[HSE06] tetragonal cadmium arsenide (CdAs₂) (space group I4₁22), substitutional sulfur on the arsenic site (remark: further charges may be stable): (+1/0) CTL above the VBM = 0.93 eV, (+1/0) CTL below the CBM = 0.00 eV
[HSE06] RbBSe3 (space group P21/c), Cl on Se's site, site 4e at 0.04 0.69 0.86 (remark: further charges may be stable): (+1/-1) CTL above the VBM = 1.21 eV, (+1/-1) CTL below the CBM = 1.29 eV
[r2SCAN] B2 ErAu, (100) surface plane, outermost layer Er, subsurface Au and, on the other side, outermost layer Au, subsurface Er: mean surface energy γ = 1.47 J/m^2, tensile surface stress averaged over both faces and all in-plane directions = 0.5 N/m
[r2SCAN] hexagonal Ti₆SiAs₂ (space group P6̄2m), (101̄0) surface plane, outermost layer Ti, subsurface As: work function φ = 3.81 eV
[r²SCAN+rVV10 with HSE06 band edges] monoclinic bismuth sulfide (BiS₂) (space group C2/m) (remark: only lower bounds): n-type doping limit (E_CBM − E_F) = 0.48 eV
[DD-RSH-CAM] rutile GeO2 (space group P42/mnm), C on O's site (remark: further charges may be stable): (0/-1) CTL above the VBM = 3.18 eV, (0/-1) CTL below the CBM = 1.96 eV
[r2SCAN] rutile SnO₂ (space group P4₂/mnm), pair made of an oxygen vacancy defect and an oxygen vacancy defect (remark: v_O–v_O(+4) may not be converged): minimum computed energy of the pair at 4.12 Å relative to the pair at its shortest separation (total charge +4) = 0.86 eV, minimum computed energy of the pair at 4.13 Å relative to the pair at its shortest separation (total charge +4) = 1.10 eV, minimum computed energy of the pair at 4.71 Å relative to the pair at its shortest separation (total charge +4) = 0.09 eV, minimum computed energy of the pair at 4.76 Å relative to the pair at its shortest separation (total charge +4) = -0.04 eV
[r²SCAN with HSE06 band edges] orthorhombic barium phosphide (BaP₁₀) (space group Cmc2₁), substitutional selenium on the phosphorus site, 4a (0, 0.19, 0.58): (+1/0) CTL above the VBM = 1.31 eV, (+1/0) CTL below the CBM = 0.63 eV, (0/-1) CTL above the VBM = 1.33 eV, (0/-1) CTL below the CBM = 0.61 eV
[HSE06] triclinic ordered Hf₀.₈₇₅Zr₀.₁₂₅O₂ (space group P1), (001) surface plane, outermost layer 2 O, subsurface 2 O, 2 Hf, 2 Hf, 2 O, 2 O, 2 O, 2 O and HfZr, from the bulk band edges: electron affinity (EA) = 2.88 eV
[r2SCAN] tetragonal samarium iron silicide (SmFeSi) (space group P4/nmm), (001) surface plane, outermost layer Sm, subsurface Si: average surface stress (f_xx + f_yy)/2 (positive in tension) = 1.0 N/m
[r2SCAN] tetragonal rhodium manganese antimonide (Rh₂MnSb) (space group I4/mmm), (101) surface plane, outermost layer half a layer of Mn, subsurface Rh: work function φ = 3.80 eV
[RPA+ on HSE06's orbitals] 3C-SiC, silver hopping between interstitial positions, 1+ charge state (remark: this method missed its lab check): barrier to long-range migration in 3D = 1.17 eV
[DD-RSH-CAM] monoclinic rubidium thorium molybdenum oxide (Rb₄ThMo₄O₁₆) (space group C2/c), substitutional holmium on the thorium site (remark: 4f levels left out): (+1/0) CTL above the VBM = 2.45 eV, (+1/0) CTL below the CBM = 4.80 eV, (0/-1) CTL above the VBM = 2.69 eV, (0/-1) CTL below the CBM = 4.56 eV
[HSE06] anatase (TiO₂), substitutional yttrium on the titanium site: (0/-1) CTL above the VBM = 0.94 eV, (0/-1) CTL below the CBM = 2.70 eV
[r2SCAN] zinc-blende Si₀.₅Ge₀.₅, pair made of a germanium vacancy defect and substitutional antimony on the silicon site, ordered alloy phase (remark: Sb_Si–v_Ge(0) can rearrange into a lower defect; Sb_Si–v_Ge can rearrange into a lower defect; v_Ge(-1) can rearrange into a lower defect): binding energy for Sb_Si• + Vac_Ge′ → (Sb_Si–Vac_Ge)× (energy released on pairing) = 1.42 eV
[HSE06] monoclinic ordered ZnSnAs₁.₅P₀.₅ (space group C2), phosphorus vacancy defect: (+1/0) CTL above the VBM = 0.36 eV, (+1/0) CTL below the CBM = 0.61 eV, (0/-1) CTL above the VBM = 0.62 eV, (0/-1) CTL below the CBM = 0.35 eV
[r²SCAN with HSE06 band edges] orthorhombic ordered Cd₀.₂Zn₀.₈Se₀.₈S₀.₂ (space group Imm2), cadmium vacancy defect (remark: further charges may be stable): (-1/-2) CTL above the VBM = 1.02 eV, (-1/-2) CTL below the CBM = 1.28 eV
[r²SCAN with HSE06 band edges] Y2ZnS4 (space group Pnma), Y vacancy, site 4c at 0.23 0.25 0.49: (+1/-2) CTL above the VBM = 1.19 eV, (+1/-2) CTL below the CBM = 2.19 eV, (-2/-3) CTL above the VBM = 1.46 eV, (-2/-3) CTL below the CBM = 1.93 eV
[r²SCAN with HSE06 band edges] monoclinic Ga2S3 (space group Cc), interstitial Ga (remark: further charges may be stable): number of unpaired spins in charge state +3 = 0.00, number of unpaired spins in charge state +1 = 0.00, number of unpaired spins in charge state 0 = 1, number of unpaired spins in charge state -1 = 0.00, number of unpaired spins in charge state -3 = 0.00
[HSE06] α-quartz SiO2 (space group P3221), S on O's site next to Zr on Si's site (remark: S_O–Zr_Si(+3) may not be converged; S_O(+2) may not be converged; the host may rearrange around S_O(+2)): binding energy for Fermi energy at the valence band edge (energy released on pairing) = 2.70 eV
[HSE06] monoclinic K₄(H₆TeO₆)(P₄O₁₂)·2H₂O (space group C2/c), (112̄) surface plane, outermost layer H (out of H₂O₃), subsurface O (out of K₂HO₂), O, H, K₂HO (out of K₂HO₂), KO₂P, HO₃ (out of H₂O₃) and P, from the bulk band edges: valence band maximum below the vacuum level = 7.79 eV
[r2SCAN] LiAsO3 (space group C2/c), (010) surface, ending in Li over half a plane of O and Li: average surface stress (f_xx + f_yy)/2 (positive in tension) = 0.6 N/m
[r2SCAN] monoclinic TlCuPO₄ (space group C2/c), neutral phosphorus vacancy defect, at the P-rich extreme: formation energy before geometry optimization = 15.52 eV, change in total magnetization = 1 μB
[HSE06] monoclinic HfO₂, pair made of substitutional tungsten on the hafnium site and substitutional sulfur on the oxygen site (remark: some electrons of S_O–W_Hf(-4) may be the host's own; some electrons of W_Hf(-3) may be the host's own; a level of S_O–W_Hf may be missing): binding energy for Fermi energy at the conduction band edge (energy released on pairing) = 1.47 eV
[r2SCAN] tetragonal Fe₄Ir intermetallic (space group I4/m), (101) surface plane, outermost layer Fe, subsurface Fe and Ir: work function φ = 4.20 eV
[r²SCAN+rVV10] monoclinic niobium sulfide (NbS₄) (space group C2/c), (101̄) surface plane, outermost layer S, subsurface 2 S and S: outward shift δz of outer S atoms with respect to mid-slab = 0.06 Å
[r2SCAN] MgZrN2 (space group I41/amd), (001) surface, ending in N over MgZr: outward shift δz of outer N atoms with respect to mid-slab = -0.01 Å
[r2SCAN] rhombohedral CaAg₂(CO₃)₂ (space group R3̄), (011̄5) surface plane, outermost layer O, subsurface O and O: surface energy γ = 0.36 J/m^2
[HSE06] monoclinic C₁₂H₁₆CaK₂N₁₂O₁₆ (space group C2/m), substitutional silicon on the nitrogen site, on the 8j site with fractional coordinates 0.1, 0.27, 0.59 (remark: further charges may be stable): (+3/+1) CTL above the VBM = 2.04 eV, (+3/+1) CTL below the CBM = 4.16 eV, (+1/0) CTL above the VBM = 3.75 eV, (+1/0) CTL below the CBM = 2.46 eV, (0/-1) CTL above the VBM = 3.92 eV, (0/-1) CTL below the CBM = 2.29 eV
[r²SCAN+rVV10] kermesite (Sb2OS2) (space group P-1), (1-10) surface, ending in S over half a plane of Sb, SbO and S, from the bulk band edges: electron affinity (EA) = 4.41 eV
[HSE06] 2H-WSe₂, pair made of substitutional oxygen on the selenium site and substitutional niobium on the tungsten site: (0/-1) CTL above the VBM = 0.14 eV, (0/-1) CTL below the CBM = 1.31 eV
[HSE06] cubic copper oxide (Cu₂O) (space group Pn3̄m), pair made of a copper vacancy defect and substitutional magnesium on the copper site: binding energy for Mg_Cu• + Vac_Cu′ → (Mg_Cu–Vac_Cu)× (energy released on pairing) = 2.27 eV